First-principles data

Zr diffusing by the vacancy mechanism in Mo3Si (space group Pm-3n) (Mo-site substitutional–vacancy pair, vacancy also on the Mo site) was studied in RPBE on r²SCAN geometries (remark: the same calculation in r2SCAN missed its lab check), where its activation energy for diffusion with a frozen-in vacancy concentration equals 2.80 eV.
La diffusing by the vacancy mechanism in Ni3Si (space group Pm-3m) (Ni-site substitutional–vacancy pair, vacancy also on the Ni site) was studied in PBEsol on r²SCAN geometries (remark: the same calculation in r2SCAN missed its lab check; an upper bound), where its activation energy for diffusion with a frozen-in vacancy concentration equals 0.24 eV.
Within optB86b-vdW on r²SCAN geometries, Sc migration by the vacancy mechanism in NiAl (space group Pm-3m) (on Al's site, paired with a vacancy of Al) (remark: the same calculation in r2SCAN missed its lab check; an upper bound) is found to have an activation energy for diffusion with a frozen-in vacancy concentration of 1.63 eV.
Mn diffusing by the vacancy mechanism in Al3Ni2 (space group P-3m1) (Ni-site substitutional–vacancy pair, vacancy also on the Ni site) was studied in RPBE on r²SCAN geometries (remark: the same calculation in r2SCAN missed its lab check; the whole cell distorts, so it may depend on the cell's size), where its activation energy for diffusion with a frozen-in vacancy concentration equals 2.14 eV.
Pd diffusing by the vacancy mechanism in NbSi2 (space group P6222) (Nb-site substitutional–vacancy pair, vacancy also on the Nb site) was studied in RPBE on r²SCAN geometries (remark: the same calculation in r2SCAN missed its lab check; an upper bound), where its activation energy for diffusion with a frozen-in vacancy concentration equals 4.32 eV.
Mg diffusing by the vacancy mechanism in B2Ti (space group P6/mmm) (Ti-site substitutional–vacancy pair, vacancy also on the Ti site) was studied in PBEsol on r²SCAN geometries (remark: the same calculation in r2SCAN missed its lab check; may not be converged with the cell's size), where its activation energy for diffusion with a frozen-in vacancy concentration equals 5.99 eV.
Ca migration by the vacancy mechanism in TiC (space group Fm-3m) (on Ti's site, paired with a vacancy of Ti) was studied in PBEsol on r²SCAN geometries (remark: the same calculation in r2SCAN missed its lab check; an upper bound; a lower path may be missing), where its activation energy for diffusion with a frozen-in vacancy concentration equals 2.81 eV.